Computed values

According to r2SCAN+rVV10 shifted to the HSE06 gap, PdRb₃O₂ [Pnnm] has a calculated absorption threshold measured from the band-gap energy of 0.08 eV, a direct optical absorption onset E_onset at 10 μm⁻¹ of 1.91 eV, an α_dir(589 nm) of 0.00 per μm and an ideal PCE at 0.5 μm absorber thickness (direct transitions only) of 9.1 %.

At the DFT (r2SCAN) level, Cu₅Se₄O₁₂Cl₂ [P2₁/c] shows a ratio of bulk to shear moduli (K/G) of 1.89, a longitudinal speed of sound of 3.85 km s⁻¹, a speed of sound (transverse waves) of 2.14 km s⁻¹, a Debye sound velocity vD of 2.39 km s⁻¹, a Debye temperature of 288 K and an amorphous limit of the lattice thermal conductivity of 0.75 W/m·K.